Compound, Symmetry, System, Method, Remark, E_f [eV/atom], observed
Co6PdGaN2, P4/mmm, -, MACE-MPA-0 (machine-learned potential), -, -0.1, -
ScTa, P-3m1, -, GGA-PBE, -, 0.2, -
NiPd3Ge2Si2, Pm, -, rSCAN, doubtful: it includes the strain energy of another functional's geometry, -0.4, -
Au2GePSb, Amm2, -, SevenNet-0 (machine-learned potential), doubtful: it relaxed to a cell whose proportions differ from the given one's by over 8%, 0.0, -
wurtzite indium(III) nitride, -, -, r2SCAN+D3(BJ), doubtful: it includes the strain energy of another functional's geometry, -0.1, formation enthalpy -0.104 eV/atom (298 K)
Ag5In3O4, Pm, -, GGA-PBE, -, -0.4, -
Hf4CN3, C2/m, started as C2/m (form 2), LDA, doubtful: it includes the strain energy of another functional's geometry, -2.0, -
Zn3Ni20B6, Fm-3m, -, GGA-PBE, -, -0.3, -
Pb2SnTiO6, Fm-3m, -, GGA-PBE, -, -1.8, -
Ca6SnO8, Fm-3m, -, GGA-PBEsol, -, -2.8, -
Cu2BiPS2, I4/mmm, -, GGA-PBEsol, -, 0.0, -
MnLiAs, P4/nmm, -, GGA-PBEsol, -, -0.4, -